| compound | symmetry | case | functional | V/N [Å3/atom] |
|---|---|---|---|---|
| La3TiO4Cl5 | Pnma | -2% biaxial strain in the (100) plane | PET-OMat-S (machine-learned potential) | 19.4 |